- Na3PaU2Se6 in C2/m: r2SCAN+rVV10 DOS at the Fermi level 0.42 per eV per atom
- Rb8PaO6 in R-3, #148: r2SCAN+rVV10 DOS at the Fermi level 0.12 per eV per atom
- BaCo2Sn2 in C2/c: r²SCAN DOS at the Fermi level 0.45 per eV per atom
- YMg6Zr in P-6m2, #187: r²SCAN DOS at the Fermi level 0.59 per eV per atom